Calculated properties

r²SCAN+D3(BJ) predicts that WZnO$_4$ (P2/c) has a calculated E$_g$ of 3.3 eV.

mBEEF predicts that KSe (Immm) has a calculated smallest direct gap of 1.880 eV.

r2SCAN gives ZnNiRuY$_2$ (Imm2) (+2% biaxial strain in the (001) plane) (remark: without LO-TO splitting) a highest Γ-point phonon frequency of 195 cm^-1.

rev-vdW-DF2 predicts that Ru4ZrGe3 (Im-3m) has an atomic volume of 15 Å³/atom.

vdW-DF-C09 gives MgRbSbI$_6$ (P312) (at 8 GPa) a calculated E$_g$ of 2.0 eV.

PET-OMat-S+D3(BJ) (machine-learned potential) gives Sc$_2$S$_2$Se (Immm) a softest optical mode frequency at q = 0 (negative if unstable) of 63.61 cm^-1, an average κ$_L$ at 300 K of 8.884 W/m-K and an isotopically pure lattice thermal conductivity κ$_{pure}$ at 300 K, averaged over x, y and z of 9.004 W/m-K.

HISS gives InZnAu$_4$Ca (I-4m2) an atomic volume of 20 Å³/atom.

HSE06+D3(BJ) predicts that Sn$_2$HfS$_3$Se$_3$ (R3) (on the lattice of TiSn2S3Se3) has a calculated E$_g$ of 1.1 eV.

r2SCAN predicts that CuNiCaLa (Amm2) has a formation energy from the elements of -0.2 eV atom⁻¹.

HSE06 gives TlLa$_2$O$_4$F (C2/m) a calculated smallest direct gap of 3.119 eV.

LDA predicts that HfBi$_2$PbO$_6$ (R3) has an atomic volume of 15 Å³/atom.

r2SCAN predicts that Sr2PbGeO4 (Pmm2) has an average high-frequency dielectric constant of 4.105 and a direction-averaged n(0) of 2.026.

PET-OMat-S (machine-learned potential) predicts that Bi$_3$In$_4$Sb (P-43m) has an atomic volume of 39 Å³/atom.

PET-OMat-S (machine-learned potential) gives SnNiAuIn (P3m1) a Hill shear modulus of 28.72 GPa, a polycrystalline Young's modulus (Hill) of 77.53 GPa, a C11 of 111.7 GPa, a C12 of 75.23 GPa, a C13 of 58.85 GPa and a C33 of 169.4 GPa.

PBEsol gives HgLaAsO (P4/nmm) a softest optical mode frequency at q = 0 (negative if unstable) of 36.93 cm^-1.

PET-MAD-S 1.6 (machine-learned potential) gives Zr$_3$GeO$_8$ (C2/m) (remark: without LO-TO splitting) a highest Γ-point phonon frequency of 794 cm^-1.